First-principles data

| compound | space group | theory | theoretical energy gap [eV] |
|---|---|---|---|
| PtPdRu6Si4 | Pm | hybrid DFT (HSE06) | 0.00 |